First-principles data

DFT-HSE06 run on CaBiSbO6 in P312 finished: hole effective mass mh* harmonically averaged over directions = 3.910 m_e, E_mix (ref. CaBi2O6 and CaSb2O6, both P-31m) = 4.376 meV/atom